{"compound": "amorphous Si3N4 surface terminated with 4.3 NH2 and 4.3 NH per nm²", "system": "etch step (*N)2(*NH)Si(OH) + H2O(g) + H2O(g) → (*N)2Si(OH)2···*NH2 + H2O(g) (H2O adding across the Si-N back bond (to *NH), with a second H2O as the proton's relay), Si site, starting neighbours O 1.64 Å, N 1.71 Å, N 1.79 Å, N 1.86 Å, 1.16 nm² surface cell", "method": "r2SCAN+rVV10", "remark": "one patch of a glass that a learned potential made; one site of one small amorphous model; other bonds change too; the surface is metastable, as it has a lower form", "Si-O distance at the transition state (a bond that the reaction forms) [Å]": 2.18, "O-H distance at the transition state (a bond that the reaction forms) [Å]": 1.27, "N-H distance at the transition state (a bond that the reaction forms) [Å]": 1.08, "O-H bond length at the saddle point, shorter of two broken bonds [angstrom]": 1.17, "O···H distance in the TS, longer of the two bonds that break [angstrom]": 1.61, "TS imag. freq. (lower limit) [cm-1]": 527}
{"compound": "Ge(111), with one H on each top Ge atom", "system": "etch step (*Ge)SiI3 + H2O(g) → *GeH + SiI3(OH)(g) (H2O breaking the last Si-Ge back bond), 1.25 nm² cell", "method": "r2SCAN+rVV10", "Si-O distance at the transition state (a bond that the reaction forms) [Å]": 1.79, "Ge-H distance at the transition state (a bond that the reaction forms) [Å]": 2.12, "oxygen–hydrogen separation in the transition state for the bond that breaks [angstrom]": 1.03, "silicon–germanium separation in the transition state for the bond that breaks [angstrom]": 3.26, "TS imag. freq. (lower limit) [cm-1]": 203}
{"compound": "hydroxylated (101) face of α-cristobalite (SiO2) bearing 4.9 Q³ silanols per nm²", "system": "etch step (*O)3SiF + H2O(g) → (*O)2SiF(OH) + *OH (H2O breaking the Si-O back bond; biaxially strained by +4%), simulation box with 1.76 nm² in-plane area", "method": "r2SCAN+rVV10", "remark": "the reference surface relaxed to a lower form", "Si-O distance at the transition state (a bond that the reaction forms) [Å]": 1.78, "O-H distance at the transition state (a bond that the reaction forms) [Å]": 1.28, "oxygen–hydrogen separation in the transition state for the bond that breaks [angstrom]": 1.15, "silicon–oxygen separation in the transition state for the bond that breaks [angstrom]": 1.87, "TS imag. freq. (lower limit) [cm-1]": 917}